crystal; system; theory; e²Qq/h of ¹¹⁵In [MHz]; EFG asymmetry parameter η; net spin within the atom's Voronoi cell [electrons]; s contribution to the site's PAW-sphere spin magnetisation [electrons]; p contribution to the site's PAW-sphere spin magnetisation [electrons]; d-orbital spin population in the atom's PAW sphere [electrons]
cubic In2O3; Sn–Mg defect pair (SnIn–MgIn), charge +1, spin 1/2, on the In site with 6 O at a mean 2.18 Å and the In site with 6 O at a mean 2.19 Å, about C1 symmetry, nucleus: In with 6 O at 2.16 to 2.29 Å, 2.29 Å from the atom with the most spin; HSE; 171; 0.46; -0.005; -0.002; -0.004; -0.001